{"formula": "cubic Cd3SrO4", "sg": "Pm-3m, No. 221", "xc": "r2SCAN+rVV10", "ρ [g cm⁻³]": 7.32, "cohesive energy of the solid [eV per atom]": 3.85}
{"formula": "tetragonal ZnLa2O4", "sg": "P42/ncm, No. 138", "case": "(100) facet", "xc": "r2SCAN", "surface energy σ [J/m^2]": 0.99}
{"formula": "Sr2Fe2O5", "sg": "Fmmm", "xc": "r2SCAN+U", "B0 [GPa]": 122}
{"formula": "monoclinic P", "sg": "C2/m, No. 12", "case": "(021) facet", "xc": "r2SCAN+rVV10", "surface energy σ [J/m^2]": 0.15}
{"formula": "monoclinic Fe2Y3Ge7", "sg": "C2/m, No. 12", "xc": "r2SCAN", "remark": "another defect is cheaper", "lowest energy change on exchanging the positions of two dissimilar atoms [eV]": 1.65}
{"formula": "tetragonal Ti3CaBa2O9", "sg": "P4/mmm, No. 123", "xc": "HSE06", "calculated lowest direct bandgap [eV]": 3.50}
{"formula": "orthorhombic PdY2Tb", "sg": "Pnma, No. 62", "case": "(010) facet", "xc": "r2SCAN", "work function φ [eV]": 2.89}
{"formula": "orthorhombic Pt2La3Si3", "sg": "Cmcm, No. 63", "xc": "r2SCAN", "atomic volume [Å^3/atom]": 23.3}
{"formula": "BiW7(P2O7)8", "sg": "P-1", "xc": "r2SCAN+U", "ΔHf [eV per atom]": -2.32}
{"formula": "hexagonal In3Nd5Ca", "sg": "P-62m, No. 189", "case": "(10-10) facet", "xc": "r2SCAN", "remark": "on the CaNdIn side of (10−10), next to Ca, In and Nd", "r2SCAN dissociative adsorption energy of H2 (adjacent fragments) [eV]": -1.26}
{"formula": "tetragonal SnGa4Sb2Te", "sg": "I-4, No. 82", "xc": "a search for surface states (r2SCAN+rVV10)", "remark": "may differ on a face or cut of like energy; a narrow gap among heavy atoms, without spin-orbit coupling", "calculated energy range of the band gap covered by surface states [eV]": 0.00, "calculated extension of filled surface states into the gap from the valence band edge [eV]": 0.00, "calculated extension of empty surface states into the gap from the conduction band edge [eV]": 0.00}
{"formula": "trigonal InSiS3", "sg": "P-31m, No. 162", "xc": "optB86b-vdW", "magnetization M [μB per atom]": 0.00}
{"formula": "monoclinic Ga7DyLa24O48", "sg": "Cm, No. 8", "xc": "r2SCAN", "remark": "4f moments left out", "magnetization M [μB per atom]": 0.00}
{"formula": "Ba3Cu4Sb4", "sg": "C2/m", "case": "(201) surface", "xc": "r2SCAN", "work function φ [eV]": 2.85}
{"formula": "rhombohedral GaSiSe", "sg": "R-3m, No. 166", "case": "start: r²SCAN", "xc": "GW (G0W0@r2SCAN)", "calculated band gap [eV]": 2.00}
{"formula": "Ni", "observed": "bulk modulus = 177 GPa (polycrystal, 293 K, soft)", "xc": "r2SCAN", "B0 [GPa]": 220}
{"formula": "orthorhombic Be5Co3", "sg": "Cmmm, No. 65", "case": "(221) facet", "xc": "r2SCAN", "molecular H2O adsorption energy (DFT, r2SCAN) [eV]": -0.74}
{"formula": "orthorhombic Rh3Ni2La", "sg": "Cmmm, No. 65", "xc": "r2SCAN", "ΔHf [eV per atom]": -0.29}
{"formula": "tetragonal Au3BaSi", "sg": "I4mm, No. 107", "xc": "r2SCAN", "atomic volume [Å^3/atom]": 22.6}
{"formula": "hexagonal Mo3RaTe3", "sg": "P63/m, No. 176", "xc": "r2SCAN+rVV10", "magnetization M [μB per atom]": 0.00}
{"formula": "scheelite-type MoBaO4", "observed": "static permittivity = 9.3 (ceramic, microwave frequency)", "xc": "r2SCAN", "static k value": 9.4}
{"formula": "monoclinic MnLa3LiO7", "sg": "P21/m, No. 11", "xc": "r2SCAN+U", "atomic volume [Å^3/atom]": 12.4}
{"formula": "orthorhombic WZn3N4", "sg": "Pmn21, No. 31", "xc": "r2SCAN+U, scaled to measurement", "Mn²⁺ emission energy (r2SCAN+U) [eV]": 2.18}
{"formula": "cubic Sn8CuPd16Hf7", "sg": "Fm-3m, No. 225", "xc": "r2SCAN", "magnetization M [μB per atom]": 0.00}
{"formula": "tetragonal Ga5CoSc", "sg": "P4/mmm, No. 123", "case": "(112) facet", "xc": "r2SCAN", "remark": "on (112), O next to Sc, H to Ga and Sc", "dissociation barrier of adsorbed H2O (r2SCAN) [eV]": 0.85, "Ea(H2O(g) dissociative adsorption, r2SCAN) [eV]": 0.08, "DFT-r2SCAN transition-state energy for bond cleavage in H2O [eV]": 0.084}
{"formula": "cubic ordered Mg0.75Zn0.25O", "sg": "Pm-3m, No. 221", "case": "start: r²SCAN", "xc": "G0W0@r2SCAN", "G0W0-corrected r2SCAN minimum direct band gap [eV]": 6.38, "direct QP gap minus fundamental QP gap (G_0W_0 from r2SCAN) [eV]": 1.27}
{"formula": "monoclinic Cu2Tb3Ge4", "sg": "C2/m, No. 12", "case": "(310) facet", "xc": "r2SCAN", "molecular H2O adsorption energy (DFT, r2SCAN) [eV]": -0.97}
{"formula": "pyrite-type ZnO2", "xc": "r2SCANh", "atomic volume [Å^3/atom]": 9.6}
{"formula": "Sc6Se2S3", "sg": "C2/m", "xc": "r2SCAN", "elongation of the Wulff shape": 1.01, "flatness of the equilibrium crystal shape": 1.006, "relative area of the most exposed facet family in the Wulff construction [%]": 67, "average surface energy γ_avg of the Wulff particle [J/m^2]": 0.63, "formation energy E_f of 5 nm NPs [eV per atom]": -1.683, "degree of sphericity of the equilibrium crystal habit": 0.81}
{"formula": "hexagonal Zr3AsTe3", "sg": "P63/m, No. 176", "xc": "PBEsol", "modulus of rigidity [GPa]": 33, "Young's modulus (Y) [GPa]": 83}
{"formula": "xenotime-type HoAsO4", "xc": "r2SCAN", "ΔHf [eV per atom]": -2.65}
{"formula": "orthorhombic GaCd2LiS4", "sg": "Pmn21, No. 31", "xc": "r2SCAN", "ρ [g cm⁻³]": 3.94, "energy relative to competing phases [meV atom⁻¹]": 0, "cohesive energy of the solid [eV per atom]": 3.29}